| formula | symmetry | case | functional | coefficient of linear thermal expansion (CLTE) at 300 K from MD simulations using a universal machine-learning potential [10⁻⁶/K] |
|---|---|---|---|---|
| Zr-Ni compound Zr2Ni7 | C2/m, no. 12 | temperature: 1600 | PET-MAD, by classical dynamics at 300 K | 11.4 |
| strontium zinc silicide (SrZnSi) | P63/mmc, no. 194 | temperature: 1600 | PET-MAD, by classical dynamics at 300 K | 14.0 |
| PbZrO4 | P2/c | temperature: 1600 | PET-MAD, by classical dynamics at 300 K | 5.6 |
| barium strontium uranium oxide (Ba2SrUO6) | Fm-3m, no. 225 | temperature: 2400 | PET-OMat, by classical dynamics at 300 K | 12.4 |